Compound; Space group; System; Functional; Remark; Result
2H-MoS2; P63/mmc; Cr on Mo's site; r2SCAN+rVV10 with HSE06 band edges; "less sure for a partly filled d or f shell; this method missed its lab check"; "(0/-) thermodynamic transition level above the valence band edge 1.10 eV; (0/-) thermodynamic transition level below the conduction band edge 0.37 eV"
uncovered (110) face of molybdenum; -; "C atom (bonded to 3 H and N; one of 2 alike) of intact adsorbed SiMe3(NMe2), at a coverage of 0.89/nm²"; r2SCAN ΔSCF on r2SCAN+rVV10 geometries; "not checked against measurements; at best metastable, as a reacted form is lower"; "C 1s core-electron binding energy shift (ΔCEBE) from C with 3 H and one N as bonded neighbours in an isolated DMATMS molecule, adsorbate-free work function added -0.64 eV; initial-state C 1s CLS (ref.: C bonded to 3 H and N in gas-phase DMATMS, work function Φ of the adsorbate-free surface added) 2.04 eV; final-state contribution to the C 1s core-level shift relative to C bonded to 3 H and N in gas-phase SiMe3(NMe2) (work function of the adsorbate-free surface added) -2.68 eV"